Calculations on Au at the Cu(111)/α-Al<sub>2</sub>O<sub>3</sub>(0001) coincidence interface with Al-terminated α-Al<sub>2</sub>O<sub>3</sub> (site of lowest segregation energy, one solute atom per 0.72 nm², near-coincidence match of 13:4 surface cells, in-plane rotation 13.9°, misfit accommodated by straining Al<sub>2</sub>O<sub>3</sub> -4.2% and -4.2%) with r2SCAN (remark: an idealized interface, with no sites tried inside the Al2O3) yield a nearest Al neighbor distance of the Au solute of 2.55 Å, a nearest Cu neighbor distance of the Au solute of 2.58 Å, a nearest O neighbor distance of the Au solute of 3.38 Å, a net atomic charge of the Au solute (Bader) of -0.89 e and an atomic volume of the Au solute (Voronoi) of 13.9 Å³.